Computed values

formula; space group; method; formation energy [eV per atom]
GaAl2B2As5; #160; PBEsol; -0.1
Al3GaO4; #1; vdW-DF2; -2.6
Mg2Cd2SSe2Te; #38; r2SCAN; -1.0
MnHgSeTe; Cm; HSE06; -0.6